DFT results

## BCl2 on α-cristobalite SiO2(101) with 4.9 single silanols per nm², coverage 0.61 per nm², reacted: split into BOHCl (with OH from the surface, unbound) and Cl (on Si), 1 B-Cl bond opened
rev-vdW-DF2//r2SCAN+rVV10 results
remark: the same calculation in r2SCAN+rVV10 missed its lab check; other products may be lower
energy change on reactive adsorption of the gas-phase molecule (negative if exothermic): -0.83 eV

## OH on a Si(100)-(2×1) slab whose dimer atoms each carry one F, coverage 0.85 per nm², reacted: its O on 2 Si, inserted into a surface bond, and in the surface 1 Si-Si bond opened
RPBE-D3//r2SCAN+rVV10 results
remark: not checked against measurements; electrons probably enter the slab's conduction band, so it's sensitive to the cell and method; other products may be lower
energy change on reactive adsorption of the gas-phase molecule (negative if exothermic): -2.99 eV